Computed values

Calculations on Nb5Ru6Zn [Cmmm, #65] with r2SCAN yield an interband contribution to ε2 at 3 eV of 32 and an interband contribution to ε2 at 5 eV of 15.
With r2SCAN, we obtain for Y2IrPt3Ga4 [P-4m2] an interband contribution to ε2 at 3 eV of 9.2 and an interband contribution to ε2 at 5 eV of 6.7.
Calculations on La2TiIr4Si3 [P-4m2, #115] with r2SCAN yield an interband contribution to ε2 at 0.5 eV of 45, an interband contribution to ε2 at 0.75 eV of 37, an interband contribution to ε2 at 1 eV of 25, an interband contribution to ε2 at 1.25 eV of 19, an interband contribution to ε2 at 1.5 eV of 16 and an interband contribution to ε2 at 2 eV of 15.
With r2SCAN, we obtain for Hf2NbPt [P4/mmm, #123] an interband contribution to ε2 at 0.5 eV of 66, an interband contribution to ε2 at 0.75 eV of 58, an interband contribution to ε2 at 1 eV of 37, an interband contribution to ε2 at 1.25 eV of 30, an interband contribution to ε2 at 1.5 eV of 27 and an interband contribution to ε2 at 2 eV of 21.
With r2SCAN, we obtain for Sr2Pd21As6 [Fm-3m] an interband contribution to ε2 at 0.5 eV of 64, an interband contribution to ε2 at 0.75 eV of 38, an interband contribution to ε2 at 1 eV of 27, an interband contribution to ε2 at 1.25 eV of 32, an interband contribution to ε2 at 1.5 eV of 31 and an interband contribution to ε2 at 2 eV of 17.
With r2SCAN, we obtain for MgZrCuAu [F-43m, #216] an interband contribution to ε2 at 0.5 eV of 39, an interband contribution to ε2 at 0.75 eV of 48, an interband contribution to ε2 at 1 eV of 35, an interband contribution to ε2 at 1.25 eV of 29, an interband contribution to ε2 at 1.5 eV of 20 and an interband contribution to ε2 at 2 eV of 12.
Calculations on Ag2Au2In [C2/c, #15] with r2SCAN yield an interband contribution to ε2 at 3 eV of 5.6 and an interband contribution to ε2 at 5 eV of 3.9.
Calculations on Ba2SnGe [P21/m, #11] with r2SCAN yield an interband contribution to ε2 at 3 eV of 14 and an interband contribution to ε2 at 5 eV of 5.5.
With r2SCAN, we obtain for Pt6CuGa [Fm-3m] an interband contribution to ε2 at 0.5 eV of 64, an interband contribution to ε2 at 0.75 eV of 98, an interband contribution to ε2 at 1 eV of 78, an interband contribution to ε2 at 1.25 eV of 46, an interband contribution to ε2 at 1.5 eV of 30 and an interband contribution to ε2 at 2 eV of 27.
Calculations on SrCu5Zn7 [Imm2, #44] with r2SCAN yield an interband contribution to ε2 at 3 eV of 8.7 and an interband contribution to ε2 at 5 eV of 4.7.
With r2SCAN, we obtain for LaRh2B2N [I4/mmm, #139] an interband contribution to ε2 at 0.5 eV of 3.2, an interband contribution to ε2 at 0.75 eV of 4.9, an interband contribution to ε2 at 1 eV of 4.8, an interband contribution to ε2 at 1.25 eV of 5.4, an interband contribution to ε2 at 1.5 eV of 11 and an interband contribution to ε2 at 2 eV of 17.
With r2SCAN, we obtain for La3Ga2Ge4 [C2/m] an interband contribution to ε2 at 3 eV of 16 and an interband contribution to ε2 at 5 eV of 8.2.
Calculations on CaAuZn2 [Cmcm, #63] with r2SCAN yield an interband contribution to ε2 at 0.5 eV of 134, an interband contribution to ε2 at 0.75 eV of 65, an interband contribution to ε2 at 1 eV of 50, an interband contribution to ε2 at 1.25 eV of 36, an interband contribution to ε2 at 1.5 eV of 23 and an interband contribution to ε2 at 2 eV of 13.
With r2SCAN, we obtain for Nb2Rh9Ga [P4/mmm, #123] an interband contribution to ε2 at 0.5 eV of 68, an interband contribution to ε2 at 0.75 eV of 51, an interband contribution to ε2 at 1 eV of 54, an interband contribution to ε2 at 1.25 eV of 50, an interband contribution to ε2 at 1.5 eV of 44 and an interband contribution to ε2 at 2 eV of 39.
Calculations on SrIrGe2 [Cmcm, #63] with r2SCAN yield an interband contribution to ε2 at 3 eV of 9.3 and an interband contribution to ε2 at 5 eV of 7.9.
Calculations on PdAg4Au4 [I4/mmm, #139] with r2SCAN yield an interband contribution to ε2 at 3 eV of 6.8 and an interband contribution to ε2 at 5 eV of 4.6.
With r2SCAN, we obtain for Sc3Au2Zn [P-3m1, #164] an interband contribution to ε2 at 0.5 eV of 88, an interband contribution to ε2 at 0.75 eV of 29, an interband contribution to ε2 at 1 eV of 14, an interband contribution to ε2 at 1.25 eV of 10, an interband contribution to ε2 at 1.5 eV of 9.8 and an interband contribution to ε2 at 2 eV of 9.6.
Calculations on MgCo4P2 [P42/mnm, #136] with r2SCAN yield an interband contribution to ε2 at 0.5 eV of 61, an interband contribution to ε2 at 0.75 eV of 51, an interband contribution to ε2 at 1 eV of 40, an interband contribution to ε2 at 1.25 eV of 38, an interband contribution to ε2 at 1.5 eV of 35 and an interband contribution to ε2 at 2 eV of 21.
With r2SCAN, we obtain for V3W3Sn2 [R32, #155] an interband contribution to ε2 at 0.5 eV of 49, an interband contribution to ε2 at 0.75 eV of 45, an interband contribution to ε2 at 1 eV of 36, an interband contribution to ε2 at 1.25 eV of 37, an interband contribution to ε2 at 1.5 eV of 37 and an interband contribution to ε2 at 2 eV of 32.
With r2SCAN, we obtain for Hf4CNS2 [P-3m1, #164] an interband contribution to ε2 at 0.5 eV of 37, an interband contribution to ε2 at 0.75 eV of 23, an interband contribution to ε2 at 1 eV of 20, an interband contribution to ε2 at 1.25 eV of 26, an interband contribution to ε2 at 1.5 eV of 23 and an interband contribution to ε2 at 2 eV of 16.
Calculations on SrMn2Pt3 [P6/mmm] with r2SCAN yield an interband contribution to ε2 at 3 eV of 12 and an interband contribution to ε2 at 5 eV of 5.4.
Calculations on Sr4AgIn3 [P4/mmm, #123] with r2SCAN yield an interband contribution to ε2 at 3 eV of 5.6 and an interband contribution to ε2 at 5 eV of 3.9.
With r2SCAN, we obtain for Hf2Ni2Ag [P4/mbm, #127] an interband contribution to ε2 at 0.5 eV of 76, an interband contribution to ε2 at 0.75 eV of 53, an interband contribution to ε2 at 1 eV of 26, an interband contribution to ε2 at 1.25 eV of 21, an interband contribution to ε2 at 1.5 eV of 17 and an interband contribution to ε2 at 2 eV of 20.
Calculations on YbCuBi [P63/mmc, #194] with r2SCAN yield an interband contribution to ε2 at 0.5 eV of 18, an interband contribution to ε2 at 0.75 eV of 20, an interband contribution to ε2 at 1 eV of 15, an interband contribution to ε2 at 1.25 eV of 9.3, an interband contribution to ε2 at 1.5 eV of 7.8 and an interband contribution to ε2 at 2 eV of 30.
Calculations on SnRuSe [P21/c, #14] with r2SCAN yield an interband contribution to ε2 at 0.5 eV of 52, an interband contribution to ε2 at 0.75 eV of 24, an interband contribution to ε2 at 1 eV of 18, an interband contribution to ε2 at 1.25 eV of 13, an interband contribution to ε2 at 1.5 eV of 12 and an interband contribution to ε2 at 2 eV of 13.
Calculations on Sc4C2SbTe [P-6m2, #187] with r2SCAN yield an interband contribution to ε2 at 3 eV of 8.2 and an interband contribution to ε2 at 5 eV of 7.8.
With r2SCAN, we obtain for Ta5W4Ru [P4/mmm] an interband contribution to ε2 at 0.5 eV of 80, an interband contribution to ε2 at 0.75 eV of 42, an interband contribution to ε2 at 1 eV of 41, an interband contribution to ε2 at 1.25 eV of 43, an interband contribution to ε2 at 1.5 eV of 27 and an interband contribution to ε2 at 2 eV of 21.
Calculations on Ta2NiTeSe4 [Cmcm, #63] with r2SCAN+rVV10 yield an interband contribution to ε2 at 0.5 eV of 18, an interband contribution to ε2 at 0.75 eV of 11, an interband contribution to ε2 at 1 eV of 10, an interband contribution to ε2 at 1.25 eV of 11, an interband contribution to ε2 at 1.5 eV of 17 and an interband contribution to ε2 at 2 eV of 8.4.
Calculations on CrPd3H [Pm-3m, #221] with r2SCAN yield an interband contribution to ε2 at 3 eV of 16 and an interband contribution to ε2 at 5 eV of 8.7.
Calculations on CaLaPd5Sn2 [P4/mmm, #123] with r2SCAN yield an interband contribution to ε2 at 0.5 eV of 59, an interband contribution to ε2 at 0.75 eV of 31, an interband contribution to ε2 at 1 eV of 18, an interband contribution to ε2 at 1.25 eV of 21, an interband contribution to ε2 at 1.5 eV of 16 and an interband contribution to ε2 at 2 eV of 19.
With r2SCAN, we obtain for RhPdP [P4/nmm, #129] an interband contribution to ε2 at 3 eV of 14 and an interband contribution to ε2 at 5 eV of 8.0.
With r2SCAN, we obtain for Ca2Pt3Ga [R-3m, #166] an interband contribution to ε2 at 3 eV of 9.2 and an interband contribution to ε2 at 5 eV of 5.0.